Computed values

PBEsol predicts that La₂OTe₂ (Ibam, orthorhombic) has a shear modulus μ of 24 GPa and an elastic modulus (E) of 63 GPa.